formula  functional  computed onset above band gap [eV]  onset of direct absorption at 10 per μm [eV]  direct absorption at 589 nm [per μm]  efficiency of an ideal solar cell 0.5 μm thick by direct absorption [%]
tetragonal Rb<sub>2</sub>TeBr<sub>6</sub>  r²SCAN+rVV10 shifted to the HSE06 gap  0.31  2.96  0.00  5.5